At the r2SCAN level, iron cobalt phosphide (Fe3CoP2) [Pmc2_1] shows a volume per atom of 10.9 Å³/atom.